crystal  symmetry  functional  result
V$_{4}$Cr$_{3}$Ru  Pmmm  DFT (r2SCAN)  nearest neighbours (V–Cr) 2.52 Å; nearest neighbours (V–Ru) 2.57 Å
CsRbCoCl$_{4}$  P2$_{1}$/m  r2SCAN+U+rVV10  nearest neighbours (Co–Cl) 2.25 Å; nearest neighbours (Rb–Cl) 3.24 Å; nearest neighbours (Cs–Cl) 3.46 Å
La2CoGa  P21/m  DFT (r2SCAN)  nearest neighbours (Co–Ga) 2.52 Å; nearest neighbours (La–Co) 2.94 Å
CsTl2UBr6  P2_1/c  r2SCAN+U  nearest neighbours (U–Br) 2.92 Å; nearest neighbours (Tl–Br) 3.27 Å; nearest neighbours (Cs–Br) 3.49 Å
Eu$_{3}$OsO$_{7}$  Cmcm  DFT (r2SCAN)  nearest neighbours (Os–O) 1.95 Å; nearest neighbours (Eu–O) 2.24 Å
C6H6CeNO8S  P-1  r2SCAN+rVV10  nearest neighbours (H–O) 0.98 Å; nearest neighbours (H–C) 1.08 Å; nearest neighbours (C–O) 1.25 Å; nearest neighbours (N–O) 1.31 Å; nearest neighbours (C–C) 1.37 Å; nearest neighbours (O–S) 1.46 Å
RbPtH2Cl8  P-1  r2SCAN+rVV10  nearest neighbours (H–Cl) 1.32 Å; nearest neighbours (Pt–Cl) 2.31 Å; nearest neighbours (Rb–Cl) 3.31 Å
CrNi$_{12}$Cu$_{3}$  P4/mmm  DFT (r2SCAN)  nearest neighbours (Ni–Cu) 2.47 Å; nearest neighbours (Ni–Ni) 2.47 Å; nearest neighbours (Cr–Ni) 2.48 Å
AgCu$_{2}$AsTe$_{4}$  I$\bar{4}$2m  r2SCAN+rVV10  nearest neighbours (Cu–Te) 2.54 Å; nearest neighbours (As–Te) 2.66 Å; nearest neighbours (Ag–Te) 2.75 Å
Ca$_{3}$IrGe$_{3}$  Cmcm  DFT (r2SCAN)  nearest neighbours (Ir–Ge) 2.54 Å; nearest neighbours (Ge–Ge) 2.63 Å; nearest neighbours (Ca–Ge) 3.02 Å
Pt$_{2}$Cu$_{5}$Ge  Pbam  DFT (r2SCAN)  nearest neighbours (Pt–Ge) 2.54 Å; nearest neighbours (Cu–Cu) 2.58 Å
LuFe$_{4}$Ge$_{2}$  Pnnm  DFT (r2SCAN)  nearest neighbours (Fe–Fe) 2.39 Å; nearest neighbours (Fe–Ge) 2.41 Å; nearest neighbours (Lu–Ge) 2.94 Å
NaTlOsCl$_{6}$  C2  r2SCAN+rVV10  nearest neighbours (Os–Cl) 2.33 Å; nearest neighbours (Na–Cl) 2.73 Å; nearest neighbours (Tl–Cl) 3.10 Å
NpPtPH  P3m1  DFT (r2SCAN)  nearest neighbours (Pt–H) 1.83 Å; nearest neighbours (Np–H) 2.44 Å; nearest neighbours (Pt–P) 2.45 Å
Mg6Zn5Sn  Immm  DFT (r2SCAN)  nearest neighbours (Mg–Zn) 2.81 Å; nearest neighbours (Zn–Sn) 3.03 Å
NdCo3P2  Pmmn  DFT (r2SCAN)  nearest neighbours (Co–P) 2.15 Å; nearest neighbours (Nd–P) 2.86 Å
Mg$_{2}$Hg$_{2}$IO$_{6}$  C2/m  DFT (r2SCAN)  nearest neighbours (I–O) 1.89 Å; nearest neighbours (Mg–O) 2.10 Å; nearest neighbours (Hg–Hg) 2.66 Å
CsTl$_{2}$CeBr$_{6}$  P2$_{1}$/c  r2SCAN+U  nearest neighbours (Ce–Br) 2.91 Å; nearest neighbours (Tl–Br) 3.26 Å; nearest neighbours (Cs–Br) 3.49 Å
SrLaZn2Si2  P-3m1  DFT (r2SCAN)  nearest neighbours (Zn–Si) 2.44 Å; nearest neighbours (La–Zn) 3.23 Å; nearest neighbours (Sr–Si) 3.37 Å
Li$_{3}$ScSe$_{3}$  R$\bar{3}$  DFT (r2SCAN)  nearest neighbours (Li–Se) 2.50 Å; nearest neighbours (Sc–Se) 2.72 Å
VRhIrZn  Pmm2  DFT (r2SCAN)  nearest neighbours (V–Ir) 2.57 Å; nearest neighbours (V–Rh) 2.59 Å; nearest neighbours (Rh–Zn) 2.60 Å
CaZrPt$_{2}$As$_{2}$  P6$_{3}$/mmc  DFT (r2SCAN)  nearest neighbours (Pt–As) 2.49 Å; nearest neighbours (Zr–Pt) 2.84 Å; nearest neighbours (Ca–As) 3.05 Å
Na$_{2}$ZnO$_{2}$  P2$_{1}$/c  DFT (r2SCAN)  nearest neighbours (Zn–O) 1.91 Å; nearest neighbours (Na–O) 2.29 Å
Cs$_{2}$SrVI$_{6}$  Fm$\bar{3}$m  r2SCAN+U+rVV10  nearest neighbours (V–I) 2.85 Å; nearest neighbours (Sr–I) 3.17 Å; nearest neighbours (Cs–I) 4.26 Å
RbBePuSe$_{3}$  P2$_{1}$/m  r2SCAN+rVV10  nearest neighbours (Be–Se) 2.18 Å; nearest neighbours (Pu–Se) 2.88 Å; nearest neighbours (Rb–Se) 3.42 Å
CaLa$_{5}$In$_{3}$  P$\bar{6}$2m  DFT (r2SCAN)  nearest neighbours (La–La) 3.19 Å; nearest neighbours (La–In) 3.26 Å; nearest neighbours (Ca–Ca) 3.48 Å
Co$_{3}$PdPt$_{4}$  Cmmm  DFT (r2SCAN)  nearest neighbours (Co–Pt) 2.62 Å; nearest neighbours (Pd–Pt) 2.71 Å
Sm$_{5}$Pt$_{2}$O$_{12}$  C2/m  DFT (r2SCAN)  nearest neighbours (Pt–O) 1.98 Å; nearest neighbours (Sm–O) 2.32 Å
NdGeBO5  P21/c  DFT (r2SCAN)  nearest neighbours (B–O) 1.40 Å; nearest neighbours (Ge–O) 1.72 Å; nearest neighbours (Nd–O) 2.35 Å
CeNBr  P4/nmm  r2SCAN+rVV10  nearest neighbours (Ce–N) 2.27 Å; nearest neighbours (Ce–Br) 3.23 Å
Ca$_{2}$PdZn$_{2}$P$_{3}$  P6$_{3}$/mmc  DFT (r2SCAN)  nearest neighbours (Pd–P) 2.33 Å; nearest neighbours (Zn–P) 2.43 Å; nearest neighbours (Ca–P) 2.95 Å
Zr3NiC  Cmcm  DFT (r2SCAN)  nearest neighbours (Zr–C) 2.30 Å; nearest neighbours (Zr–Ni) 2.65 Å